formula; space group; case; theory; remark; result
monoclinic HfO2; P2_1/c; C replacing O neighboring the O vacancy, at O sites with 4 Hf neighbors (average 2.20 Å) and 3 Hf neighbors (average 2.08 Å), spin moment 1 μB in the +3 charge state and 0 μB in the +2 charge state, with the +3 charge state in a metastable structure; hybrid DFT (HSE06); "it has rearranged away from the named sites; one charge is never the lowest (negative U); such energies were too low in their lab check"; "vertical emission energy for radiative capture of an electron by the defect in charge state +3 2.66 eV; vertical optical ionization energy, electron to the conduction band, initial charge state +2 4.73 eV"
HCN(ads) on NiAl(100) with Al termination; -; -; detailed balance with unit sticking on RPBE//rev-vdW-DF2; the same calculation in rev-vdW-DF2 missed its lab check on binding energies; "log₁₀ of the desorption rate coefficient in s⁻¹ at 200 °C -0.7; log₁₀ of the desorption rate coefficient in s⁻¹ at 300 °C 2.4; log₁₀ of the desorption rate coefficient in s⁻¹ at 400 °C 4.6"
product complex of the gas-phase protolysis Ru(CH3)Cp(CO)2 + N2H4 → Ru(NH2NH)(CH3)(CO)2 + CpH; -; 2S+1 = 1; ωB97X-D3(BJ); -; "molar entropy at 298 K and 1 bar referenced to the isolated reactants -167.1 J/(mol K); Hirshfeld charge of the first reactant fragment 0.00 e"
PtAl2; Fm-3m; In migration by the vacancy mechanism, on Al's site, paired with a vacancy of Al; optB86b-vdW on r2SCAN geometries; "not checked against measurements; activation energies built on it missed their lab check"; "3D migration barrier 0.91 eV; highest transition-state energy among the impurity hops, referenced to the ground-state impurity–vacancy complex 0.63 eV"
the gas-phase protolysis RhF6 + CH3CH2OH → Rh(CH3CH2O)F5 + HF; -; -; transition-state theory with Eckart tunneling on ωB97M-V//ωB97X-D3(BJ); "this method missed its lab check on rates; in ωB97M-V at 300 °C it's limited by collisions, so only an upper bound; needs a change of spin, so may be far slower; overstated, as the saddle lies below the reactants"; "common logarithm of the reaction probability per collision, high-pressure limit, 100 °C, quartet path 0.0; common logarithm of the reaction probability per collision, high-pressure limit, 200 °C, quartet path 0.0; common logarithm of the reaction probability per collision, high-pressure limit, 300 °C, quartet path 0.0; common logarithm of the reaction probability per collision, high-pressure limit, 400 °C, quartet path 0.0"
the fcc Cu(111) / 28.6 O atoms per nm² / fcc Cu(111) junction; -; listed from the bottom up, close-packed rows parallel, the two leads twinned; LAK + Landauer transport; "the same calculation in r2SCAN missed its lab check on sharp joins of pure metals; an idealized interface; a lower structure may exist"; "areal resistance 84.1 fΩ m²; R̄ 98.9 %; Landauer conductance per unit area 0.01177 ×10¹⁵ S/m²"
cubic Y2O3; -; Ti replacing Y, charge 0, spin 1/2, on the Y site with 6 O at a mean 2.28 Å, about S6 symmetry, nucleus: Ti with 6 O at 2.14 to 2.16 Å, part of the defect and with the most spin; PBEsol on HSE06 geometries; "transition-metal guests' couplings missed their lab check; the orbital term is left out, and may be large"; dipolar hyperfine constant T for ⁴⁷Ti (A∥ = a_iso + 2T) -14.4 MHz
CH2CNCCH2 adsorbed on the Co/Si-terminated CoSi2(110) surface; -; -; rev-vdW-DF2; this method missed its lab check; formation energy E_f with respect to gaseous CH4, NH3 and H2 4.47 eV
cubic Mo3Si; Pm-3n; vacancy-assisted Zr migration, on the Mo sublattice, in a pair with one Mo vacancy; DFT (r2SCAN); this method missed its lab check; diffusion activation energy at constant vacancy concentration 3.09 eV
gaseous W(CO)2; -; name: dicarbonyltungsten; r2SCAN-D4//ωB97X-D3(BJ); -; EA_adiab 1.65 eV
3-atom Mn cluster on the β-Si3N4(10-10) surface with NH2 and NH groups at 4.5 and 4.5 per nm², respectively; -; lowest-lying isomer found, unreacted with the support; DFT (PBEsol); "the same calculation in r2SCAN+rVV10 missed its lab check; may include a change of the surface itself"; "Eb/n relative to isolated adatoms (positive = attractive) 1.00 eV; energy to remove one atom from the cluster as an isolated adatom 1.98 eV; cohesive energy per atom of the adsorbed cluster, including its bonding to the surface, vs. free atoms (positive = bound) 1.68 eV"
dissociation of adsorbed MoO2I2 into adsorbed MoOI2 and O on O-precovered Mo(321) (10.8 O atoms per nm²); -; cell cross-section 1.11 nm^2; r2SCAN+rVV10//rev-vdW-DF2; "the same calculation in rev-vdW-DF2 missed its lab check on clean surfaces' barriers; the barrier may be far too high, as the path may not begin at the reactant's lowest pose; the saddle has no imaginary mode on a rigid slab; the layer rearranges into a higher form than its reference, and a lower one may exist"; "apparent activation energy relative to the gas-phase reactant -2.77 eV; change in apparent activation energy relative to the clean surface, both measured from the gas phase 4.87 eV"
gaseous MnMe(CO)3; -; name: tricarbonyl(methyl)manganese; G0W0@ωB97X-D3(BJ)//ωB97X-D3(BJ); "not checked against measurements; a ground state's spin is unsure"; negative of the energy of occupied level 13 relative to vacuum, counted from the highest, degenerate levels grouped 34.7 eV
interstitial O in a non-crystalline In-Ga-Zn mixed oxide (In:Ga:Zn = 10:1:1 by moles of metal); -; site average; HSE06 + transition-state theory with r2SCAN prefactors; "a learned potential made the glass; not checked against measurements; it may sooner change its charge at most sites; a lower hop is often missed"; "log10 Γ for the lowest-barrier hop of the extra oxide ion, Γ in s⁻¹, q = -2, 100 °C 0.5; log10 Γ for the lowest-barrier hop of the extra oxide ion, Γ in s⁻¹, q = -2, 250 °C 4.1; log10 Γ for the lowest-barrier hop of the extra oxide ion, Γ in s⁻¹, q = -2, 400 °C 6.1"
hydroxylated w-ZnO(0001) with a bridging OH coverage of 5.6 nm⁻²; -; "surface Zn atom (bonded to 4 O; 1.2 Å below the adsorbate-free surface's top heavy atom) beside intact adsorbed H2S, adsorbate coverage of 0.92 per nm²"; PBEsol ΔSCF on r2SCAN+rVV10 geometries; "its lab check passed, but had no case like this; the slab has an unscreened polarization field; the slab's own field lowers the top's lines by roughly 0.2 eV against the substrate's; its calibration, in a metal, may not carry over; at best metastable, as a reacted form is lower; a bond of the surface opens"; Zn 2p3/2 core-level binding energy (CLBE, from the surface's pre-adsorption vacuum level, aligned to one measured peak) 1024.08 eV
amorphous indium zinc oxide with an atomic In:Zn ratio of 5:1; -; "H that isn't a hydroxyl's at interstitial H (charge 0; with a neutral H atom or a hole on O)"; DFT (r2SCAN); "a learned potential made the glass; such forms are almost never the stable ones; most sites ionize in HSE06"; "mean value of the isotropic ¹H hyperfine parameter over 4 sites 831 MHz; A_iso(¹H) (min. of 4 sites) 635 MHz; maximum ¹H Fermi contact term among 4 sites 1118 MHz; 1σ spread in A_iso(¹H) across 4 sites 209 MHz"